First-principles data

| compound | space group | system | functional | calculated energy band gap [eV] | observed |
|---|---|---|---|---|---|
| trigonal BaSr2Te3 | P-3m1 | - | HSE06 | 2.4 | - |
| Ta2Al | I4/mmm | - | SOGGA | 0.0 | Ta2Al (P42/mnm): band gap 0 eV (metallic, no gap) |
| orthorhombic Sr2CoRuFe2Si4 | C222 | - | HSE06 | 0.0 | - |
| Mg7ZnSn4 | P-43m | - | PBEsol | 0.0 | - |
| tetragonal TiSiC2 | P-4m2 | - | HSE06 | 1.6 | - |
| tetragonal In2Al2SbAs3 | P-4m2 | -1.5% uniaxial strain along [001] | HSE06 | 1.1 | - |
| tetragonal MgCu2HfTe4 | I-42m | - | HSE06 | 1.9 | - |
| hexagonal KScPo2 | P63/mmc | - | HSE06 | 1.4 | - |
| orthorhombic LuRu2GeSi | Fmm2 | - | rev-vdW-DF2 | 0.0 | - |
| trigonal In2Al4P5Sb | P3m1 | - | TASK | 1.1 | - |
| rhombohedral Mg4ZnSe5 | R3m | - | r²SCAN | 2.5 | - |
| HfTiO4 | P2/c | - | HSE06 | 4.4 | HfTiO4 (orthorhombic, Pbcn): optical gap 3.42 eV (film, annealed, indirect allowed transition, XPS Hf:Ti 0.38:0.62, optical absorption) |